DFT results

1. (001)-oriented polar orthorhombic Hf0.5Zr0.5O2 (space group Pca2_1) between short-circuited (110)-oriented molybdenum electrodes, 8 cation planes thick, ordered alloy, bcc Mo strained to fit the film, abrupt single-domain model, polarization counted from cubic fluorite, with Ru in place of the metal of the electrode's first plane at its top interface, polarized away from the top interface, at the interface that the polarization points toward: r²SCAN+rVV10 (remark: not checked against measurements; the film reconstructed here) areal density of contacts from the film's O to the electrode's Mo 11.4 per nm², shortest length of contacts from the film's O to the electrode's Mo 2.10 Å, mean length of contacts from the film's O to the electrode's Mo 2.17 Å, areal density of contacts from the film's Hf to the electrode's Mo 13.9 per nm², shortest length of contacts from the film's Hf to the electrode's Mo 2.79 Å, mean length of contacts from the film's Hf to the electrode's Mo 3.29 Å